Simulation summary

| Crystal | Symmetry | System | Theory | Remark | Result | measured |
|---|---|---|---|---|---|---|
| orthorhombic Ag<sub>5</sub>Sn | Cmmm, no. 65 | - | PET-OMat-S (machine-learned potential) | - | formation energy -0.01 eV per atom | - |
| FeAl | Pm-3m | Sn substituting for Fe, 1 in 16 | MACE-MPA-0 (machine-learned potential) | - | substitution energy 2.23 eV | - |
| In2Al2NAs3 | Amm2 | - | LDA | - | density of states within about 0.4 eV of the Fermi level 0.186 states/eV per atom | - |
| hexagonal Ga<sub>2</sub>S<sub>3</sub> | - | Sb<sub>S</sub> center (site 1 of 3), substitution level 1/18 | PBEsol | - | calculated widest gap near the Fermi level 0.727 eV; calculated gap between filled and empty levels 0.000 eV | undoped Ga2S3 (Cc): band gap 2.8 eV |
| Fe3Al | I4/mmm | (100) surface, 4.0 Å film | HISS | - | largest spin moment on one atom 3.107 μB | - |
| ZrICl | C2/m | Br substituting for Cl, 12.5% Br | HISS | - | calculated widest gap near the Fermi level 1.220 eV; calculated gap between filled and empty levels 1.220 eV | - |
| trigonal Hf<sub>3</sub>TiSe<sub>4</sub>Te<sub>4</sub> | P3m1, no. 156 | - | rMS-RPBEl | - | density of states within about 0.4 eV of the Fermi level 0.318 states/eV per atom | - |
| Ba2NiO4 | I4/mmm | neutral Ni vacancy, 35-atom cell | PBEsol | - | density of states within about 0.4 eV of the Fermi level 0.852 states/eV per atom; spin polarisation near the Fermi level -24.02 %; net spin moment of the cell 3.683 μB; largest spin moment on one atom 0.480 μB | - |
| triclinic YPSe<sub>4</sub> | P-1, no. 2 | - | r²SCAN+D3(BJ)-ATM | - | mean electron effective mass 0.70 electron masses | - |
| orthorhombic MgY<sub>3</sub>Pd<sub>2</sub>CuAl<sub>2</sub>(0 1 0) surface | Amm2, no. 38 | film thickness 12.3 Å | HSE06 | - | work function 2.86 eV | - |
| sanguite (KCuCl<sub>3</sub>) | P2<sub>1</sub>/c, no. 14 | (0 0 1) surface plane, film thickness 8.6 Å | vdW-DF2 | not the ground state | calculated band gap 0.00 eV | - |
| trigonal AuAg(0001) surface | P-3m1, no. 164 | film thickness 9.5 Å | r2SCAN | doubtful | work function 4.96 eV | - |
| cubic TiMn<sub>2</sub>Sb | Fm-3m, no. 225 | neutral V<sub>Sb</sub> center, 32-atom supercell, elemental reference states | r²SCAN+rVV10 | doubtful | formation energy 2.59 eV | - |
| trigonal VSiGe | P3<sub>2</sub>12, no. 153 | - | LDA (VWN) | - | calculated band gap 0.00 eV | - |
| MoSi2-type Au2Al | I4/mmm | Fe substituting for Al, 1 in 9 | HSE06 | - | density of states within about 0.4 eV of the Fermi level 0.213 states/eV per atom; spin polarisation near the Fermi level -1.95 %; net spin moment of the cell 3.819 μB; largest spin moment on one atom 3.564 μB | - |
| MgAl2Se4 | R-3m | sheet, 2 layers | HSE06+D3 | - | calculated band gap 2.23 eV | - |
| BaIrGe | P213 | (001) surface, 10.1 Å film | PET-MAD-S 1.6 (machine-learned potential) | - | surface energy 1.02 J/m² | - |
| full-Heusler MnCo<sub>2</sub>Sn | - | Ni<sub>Co</sub> center, substitution level 1/16 | optPBE-vdW | doubtful: the average over energy may be far from the value at the Fermi level itself, and can even change the other way | spin polarisation near the Fermi level 34.37 % | - |
| rhombohedral Al<sub>4</sub>Zr<sub>2</sub>C<sub>5</sub> | R-3m, no. 166 | Fe<sub>Al</sub> center (site 2 of 2), substitution level 1/12 | SG4 | - | density of states within about 0.4 eV of the Fermi level 0.179 states/eV per atom | - |
| LuCo2Ge2 | I4/mmm | (100) surface, 7.7 Å film | HSE06 | doubtful: it includes the strain energy of another functional's geometry | surface energy 2.12 J/m² | - |
| Mg8N4HF3 | R-3m | - | WC | - | calculated band gap 2.08 eV | - |
| cubic Ca<sub>3</sub>Ir<sub>4</sub>Sn<sub>4</sub>(0 0 1) surface | I-43m, no. 217 | film thickness 8.0 Å | HSE06 | doubtful: it includes the strain energy of another functional's geometry | surface energy 1.41 J/m² | - |
| orthorhombic YNiGe<sub>3</sub> | Cmmm, no. 65 | - | PBEsol | - | volume 17.5 Å³ per atom | - |
| tetragonal ScNb<sub>2</sub>Si<sub>2</sub>(1 0 0) surface | P4/mbm, no. 127 | film thickness 17.1 Å | HSE06 | doubtful: it includes the strain energy of another functional's geometry | surface energy 2.79 J/m² | - |
| tetragonal PuSbTe(1 0 0) surface | P4/nmm, no. 129 | film thickness 10.7 Å | r2SCAN | - | calculated band gap 0.00 eV | - |
| VMoSi | - | slab cut parallel to the (10-10) plane, thickness t ≈ 12 Å (ordered-cell indices), Zr substitution at the outermost V sites | PBEsol | - | density of states within about 0.2 eV of the Fermi level 0.694 states/eV per atom | - |
| orthorhombic ScBiO<sub>3</sub>(1 0 0) surface | Pnma, no. 62 | film thickness 11.7 Å | r²SCAN+D3(BJ) | - | electron affinity 3.04 eV | - |
| hexagonal Ca<sub>3</sub>FeN<sub>3</sub> | P6<sub>3</sub>/m, no. 176 | neutral V<sub>N</sub> center, 28-atom supercell, elemental reference states | BEEF-vdW | doubtful: it includes the strain energy of another functional's geometry | formation energy 2.25 eV | - |
| UFe₈Al₄ | C2/m, No. 12 | neutral vacancy on the Fe sublattice (site 1 of 2), 26-atom cell, from the pure elements | LDA | doubtful: it includes the strain energy of another functional's geometry | formation energy 1.95 eV | - |
| tetragonal AlNi<sub>6</sub>Cu | P4/mmm, no. 123 | - | MACE-MPA-0 (machine-learned potential) | - | volume 11.2 Å³ per atom | - |
| Ba<sub>2</sub>AuCu | - | slab cut parallel to the (11-20) plane, ≈9 Å thick, Au → Li substitution at the outermost Au sites | N12-SX | - | calculated band gap 0.00 eV | - |
| tetragonal Ti<sub>3</sub>Zn<sub>2</sub>Ga(1 1 0) surface | P4/mmm, no. 123 | film thickness 4.0 Å | HISS+SOC | doubtful: the k-mesh, or the interpolation on it, may be too coarse | density of states within about 0.2 eV of the Fermi level 0.360 states/eV per atom | - |